Computed values

Formula, Space group, Case, Method, Remark, Smallest-magnitude principal value of the ²⁹Si hyperfine tensor [MHz], ²⁹Si hyperfine parameter A_2 (principal values ordered by magnitude) [MHz], Silicon-29 hyperfine interaction along the principal axis of strongest coupling [MHz]
β-silicon nitride, -, "interstitial H atom, charge 0, spin 1/2, about C3h symmetry, nucleus: Si with 4 N at 1.73 to 1.74 Å, 3.06 Å from the atom with the most spin, mean of 6 alike", hybrid DFT (HSE06), this charge is never the stable one; the isotropic part lacks core polarization, 0.32, 0.43, -1.44
diamond cubic Si, Fd-3m, "Pd on Si's site, charge +1, spin 1/2, about C3v symmetry, nucleus: Si with 4 Si at 2.34 to 2.35 Å, 2.34 Å from the atom with the most spin, mean of 3 alike", hybrid DFT (HSE06), the isotropic part lacks core polarization, 0.83, 5.00, 6.41